Computed values

| formula | space group | functional | change in cohesive energy on going from DFT to auxiliary-field QMC [eV per atom] |
|---|---|---|---|
| orthorhombic CaCl2 | Pnnm | AFQMC on cohesion (against r2SCAN) | -0.02 |
| CuPt-ordered In0.5Ga0.5P | - | AFQMC on cohesion (against r2SCAN+rVV10) | -0.05 |
| SiTe | Cmc21 | AFQMC on cohesion (against r2SCAN+rVV10) | -0.06 |
| ordered Sn0.5Ge0.5S2 | I-4 | AFQMC on cohesion (against r2SCAN) | 0.10 |
| BeZnSi2P4 | I-4 | AFQMC on cohesion (against r2SCAN) | 0.04 |
| half-Heusler LiCaP | F-43m | AFQMC on cohesion (against r2SCAN) | -0.07 |
| 1T-ZrSe2 | - | AFQMC on cohesion (against r2SCAN+rVV10) | 0.03 |
| AgGa3As2Se2 | P-4m2 | AFQMC on cohesion (against r2SCAN+rVV10) | -0.10 |
| anti-Ruddlesden-Popper Sr4Sb2O | I4/mmm | AFQMC on cohesion (against r2SCAN+rVV10) | -0.24 |
| wurtz-stannite Li2CdGeO4 | - | AFQMC on cohesion (against r2SCAN) | 0.04 |
| MgCN2 | R-3m | AFQMC on cohesion (against r2SCAN) | -0.08 |
| Ca2BeN2 (calcium beryllium nitride) | I4/mmm | AFQMC on cohesion (against r2SCAN) | -0.21 |